Crystal & Symmetry & System & Method & Remark & Result & lab value \\
\hline
In2Se8Zn5 & I-4m2 & - & HSE06 & - & a-axis lattice constant 8.102 angstrom; unit-cell edge length c 11.50 angstrom; crystal density 5.227 g/cm³; ⟨dNN⟩ 2.466 angstrom; mean separation ⟨d⟩ between selenium and its 3 closest neighbors 2.498 angstrom & - \\
ordered In0.5Ga0.5As & Cmmm & - & HSE06 & - & θD^el 258.0 K & - \\
Li3Ag4Au4 & Cm & - & PET-OMAD-S (machine-learned potential) & - & enthalpy of formation -0.27 eV/atom & - \\
Al2RhZr & P4/mmm & Ga dopant on an Al site, 1-in-16 replacement & r2SCAN & - & a-axis lattice constant 3.017 angstrom; unit-cell edge length c 7.064 angstrom; average distance from the impurity site to the 4 nearest atoms 2.623 angstrom; per-atom volume change ΔV/V0 -0.055 % & - \\
NbWB & Cmcm & (001) surface, 7.9 Å film & PBEsol & - & electron work function 3.96 eV & - \\
ferroelectric LiNbO3 & R3c & - & r2SCAN & - & a-axis lattice constant 5.132 angstrom; unit-cell edge length c 13.88 angstrom & a = 5.147, c = 13.862 Å (hexagonal) \\
Co2Ge2Ni & Pmma & - & PBEsol & - & density of states within about 0.4 eV of the Fermi energy 0.719 states/eV per atom & - \\
InSe3Y & P3m1 & neutral interstitial H, relative to the pure elements, supercell of 35 atoms & rVV10 & doubtful & E_f 1.11 eV & - \\
LaAlS3 & R-3c & - & r2SCAN & doubtful: the cell is unstable against strain in DFT & elastic constant C44 19.29 GPa; isotropic Poisson ratio (VRH) 0.372; isotropic aggregate VP 5.327 km/s; vt (polycrystal) 2.408 km/s; θD^el 295.5 K & - \\
AgF11FeZr2 & C2/m & Y dopant on a Zr site, 1-in-4 replacement & PBEsol & - & calculated energy gap between occupied and unoccupied states 0.000 eV & - \\
Hf2PtGa2 & C2/m & - & PBEsol & - & density of states within about 0.4 eV of the Fermi energy 0.597 states/eV per atom & - \\
CGaTi2 & R-3m & neutral C vacancy, 28 atoms per supercell & HISS & - & density of states within about 0.4 eV of the Fermi energy 0.329 states/eV per atom & - \\
FH2ORb(010) slab & Pnma & 8.3 Å thick film & PBEsol & - & surface energy σ 0.24 J/m^2 & - \\
AuIn6La6NiPt4 & P-62m & - & PBEsol & - & bulk modulus 92 GPa & - \\
Ca6HfS8 & Fm-3m & - & r2SCAN & - & a-axis lattice constant 11.31 angstrom & - \\
CrPd9Au2 & P4/mmm & Ag substituting for Au, 1 in 4 & PBEsol & not the ground state & substitution energy E_sub 0.15 eV & - \\
CoFeTa4(100) slab & I422 & 6.0 Å thick film & r2SCAN & - & calculated E_gap 0.00 eV & - \\
Mg3Hf3Zr & P63/m & - & PBEsol & - & lowest optical-branch frequency at the BZ center (negative for an imaginary mode) 64.67 cm⁻¹ & - \\
ordered SrSi0.75Ge0.25F & Pm & - & PBEsol & - & enthalpy of formation -2.14 eV/atom & - \\
AuCa2Ga(110) slab & Fm-3m & 5.1 Å thick film & r2SCAN & - & ⟨dNN⟩ 2.931 angstrom; film thickness t from the outermost nuclear positions 2.847 angstrom; minimum interatomic distance 2.890 angstrom & - \\
ordered Sn0.5Si0.5 & P63/mmc & - & GFN1-xTB (tight binding) & - & volume 27.3 Å^3/atom & - \\
Hf2S3 & - & film with its surfaces parallel to the (010) planes, thickness ≈ 11 Å & PBEsol & - & calculated E_gap 0.00 eV & - \\
Fr2RbSb(0001) slab & P63/mmc & 12.0 Å thick film & HSE06 & - & calculated lowest direct bandgap 0.670 eV & - \\
ordered HfS0.5Se1.5 & Pmn21 & atomically thin sheet, 2 layers thick & mTASK & - & mh* (harmonic average over directions) 0.235 m0 & - \\
MnRh2S4 & I41/amd & Cu dopant on a Mn site, 1-in-4 replacement & r2SCAN & - & a-axis lattice constant 7.040 angstrom; unit-cell edge length c 9.962 angstrom; average distance from the impurity site to the 4 nearest atoms 2.323 angstrom; per-atom volume change ΔV/V0 -1.593 % & - \\
NbZr2 & P4/nmm & neutral Zr antisite on the Nb site, 24 atoms per supercell & optB86b-vdW & - & density of states within about 0.4 eV of the Fermi energy 1.497 states/eV per atom & - \\
AuAgSb & F-43m & (110) surface, 9.1 Å film & r2SCAN & doubtful & density of states within about 0.2 eV of the Fermi energy 0.373 states/eV per atom & - \\
HfCo2 & Fd-3m & neutral Co-on-Hf antisite, 24-atom cell & r2SCAN & - & density of states within about 0.4 eV of the Fermi energy 0.856 states/eV per atom; spin polarisation near the Fermi level -42.04 %; total spin magnetic moment of the cell 19.96 μB; maximum site-projected spin moment 1.764 μB & - \\
Pd9CuBi2 & P4/mmm & - & r2SCAN & - & a-axis lattice constant 4.036 angstrom; unit-cell edge length c 11.93 angstrom & - \\
Zr4GeC2As & P-6m2 & (11-20) surface, 5.0 Å film & PBEsol & - & surface energy σ 2.18 J/m^2 & - \\
Nb2PtS8Ti & P3m1 & neutral Pt antisite on the S site (site 5 of 8), 36 atoms per supercell & r2SCAN+D3(BJ) & - & avg. 1NN radial relaxation around the defect (+ outward, − inward) 0.044 angstrom; greatest distance moved by any host atom 0.122 angstrom & - \\
CrCsI3 & Pbcn & - & GAM & - & maximum site-projected spin moment 3.823 μB & CrCsI3 (β, Pbcn): ordered moment = 3.16 μB (for Cr, 1.2 K, neutron diffraction) \\